First-principles data

Task: estimate the vdW-DF-cx result for a sheet of Al2CrMnO4Cl4 (#42) (layer count 1).
Answer: calculated band-gap energy 0.17 eV